Simulation summary

InS [Pbca] by an optimally tuned hybrid (PBE-based) => tuned SR EXX fraction 24.2 %, spread of the WF selected for tuning 2.67 Å²
ZnWN2 [P63/mmc] by an optimally tuned hybrid (PBE-based) => tuned SR EXX fraction 8.4 %, spread of the WF selected for tuning 3.49 Å²